First-principles data

Mg<sub>2</sub>AuAl (#69) by LDA (remark: doubtful: it includes the strain energy of another functional's geometry) => formation energy referenced to the I4/mmm phases of Mg<sub>3</sub>Al and Au<sub>3</sub>Al -242.5 meV/atom